Simulation summary

ScTiCuGa (P4mm)
functional: DFT (PBEsol)
elastic Debye temperature θ_D: 345.2 K

Ba2Zn4AlGaCd2 (Amm2)
functional: DFT (PBEsol)
elastic Debye temperature θ_D: 231.9 K